DFT results

Crystal	Case	Functional	Remark	Result
amorphous oxide of Ga and Zn in the atomic ratio 1:1	Ga atom (bonded to 5 O; 3.27 Å from the defect) at an O vacancy (charge 0; the missing O was bonded to 3 Ga; nearest metals Ga at 1.5 Å, Ga at 1.7 Å, Ga at 2.7 Å, Zn at 3.1 Å and Zn at 3.2 Å)	r²SCAN	such values missed their lab check; a learned potential made the glass	⁷¹Ga quadrupole coupling constant (C_Q) -19.7 MHz; electric-field-gradient (EFG) asymmetry η 0.60
gas-phase dissociative electron attachment e⁻ + SiF4(NMe3) → SiF3(NMe3)⁻ (as loosely held pieces) + F	-	ωB97M-V//ωB97X-D3(BJ)	not checked against measurements	E$_{th}$ (thermochemical, 0 K) 4.78 eV
amorphous InGaZnO_x (In/Ga/Zn molar ratio 3/1/2)	In atom (bonded to 5 O at 2.06 to 2.37 Å), quenched structure 5, no defects	LAK on r2SCAN geometries	such values missed their lab check, which had only other elements; a learned potential made the glass	QCC C_Q for In-115 -169 MHz
fivefold site of ScF$_3$(100)	reaction ScCl* + F* + HCl(g) → ScCl2* + HF(g) at a top Sc atom (originally bonded to 5 F), 1.62 nm² supercell	ωB97M-V//r2SCAN+rVV10	not checked against measurements; a state may be metastable	reaction energy of the ligand's uptake 0.29 eV
gas-phase reaction MoH2Cp2 + Si(NH2)4 → MoH2(NHSi(NH2)3)Cp + CpH	second reactant: a molecular model of an amino group; surface modeled: silicon nitride	PW6B95-D3(BJ)//ωB97X-D3(BJ)	not checked against measurements; the new group bends back onto the metal, which a surface may not allow	reaction enthalpy ΔH$_r$ (298 K) 151.8 kJ/mol
amorphous InGaZnO_x (In/Ga/Zn molar ratio 1/3/2)	O atom (bonded to 1 In, 2 Ga and 1 Zn; to 2 Ga and 1 Zn without the defect; 3.64 Å from the defect) at an O vacancy (charge +2; the missing O was bonded to 1 In and 2 Ga; nearest metals Ga at 2.3 Å, In at 2.3 Å, Ga at 2.8 Å, Ga at 3.2 Å and Ga at 3.2 Å)	r²SCAN	not checked against measurements; a learned potential made the glass; without the cell's charged background, about 0.2 eV higher per unit of positive charge; with the core hole its sign may differ	ΔE$_B$(O 1s, initial state) with respect to the pristine-film O average 0.64 eV; O 1s binding energy shift in the initial-state approximation, relative to the same atom without the defect 0.19 eV
InGaZnO$_4$ quenched into the amorphous state at 270 K ps⁻¹	O atom (bonded to 1 In, 1 Ga and 1 Zn; 2.77 Å from the defect) at an O vacancy holding one H (charge -1; as H on metal; the missing O was bonded to 2 In, 1 Ga and 1 Zn; nearest metals Zn at 1.8 Å, In at 1.8 Å, Ga at 1.9 Å, In at 2.7 Å and Ga at 3.3 Å)	LAK on r2SCAN geometries	such values missed their lab check; a learned potential made the glass; it may ionize in a larger cell; metals trap two of the electrons, and in HSE06 such forms are almost never as stable as charge +1; includes a lasting rearrangement of the glass	¹⁷O C_Q 4.98 MHz
2×1-reconstructed (100) face of silicon with one hydrogen atom chemisorbed on every dimer atom	band of the C-H stretch of CH2 bonded to C and N (the higher in wavenumber of 2 such; 2 modes per cell) at the reacting site after the step Si-H* + Hf(NEtMe)4 → Si-Hf(NEtMe)3* + HNEtMe, 1.2 nm² surface cell	r2SCAN+rVV10	the product may have lower forms	⟨d⟩ of the stretching bonds 1.095 angstrom; Cartesian interatomic force constant along the bond 28.9 eV/Å²